Relaxed structures from a DFT study of the gas-phase ligand exchange Co(CH2CHCH2)(CO)3 + SiH(CH3)3 → CoH(CO)3 + Si(CH2CHCH2)(CH3)3

They can include metastable forms and fragments. Learned potentials proposed many of the starting structures.

The products' complex (9 C, 1 Co, 15 H, 3 O and 1 Si atoms, singlet), relaxed in ωB97X-D3(BJ):
29
pbc="F F F"
Co 1.676 0.698 1.514
C 0.577 2.428 1.209
H -0.188 2.569 1.979
H 1.295 3.245 1.108
C 0.329 1.563 0.141
H 0.919 1.713 -0.77
C -1.008 0.887 -0.082
H -1.629 1.591 -0.669
H -1.546 0.755 0.873
C 2.365 -0.64 0.572
O 2.888 -1.448 -0.044
C 0.414 -0.178 2.488
O -0.36 -0.722 3.118
C 2.697 1.282 2.862
O 3.387 1.693 3.673
C 0.196 -0.641 -2.457
H 0.133 -1.542 -3.088
H 1.23 -0.564 -2.089
H 0 0.232 -3.102
Si -1.05 -0.727 -1.062
H 2.743 1.363 0.752
C -2.775 -0.876 -1.783
H -2.999 -0.037 -2.462
H -2.885 -1.811 -2.356
H -3.539 -0.879 -0.989
C -0.754 -2.239 0.004
H -0.901 -3.146 -0.605
H -1.474 -2.279 0.837
H 0.259 -2.291 0.427
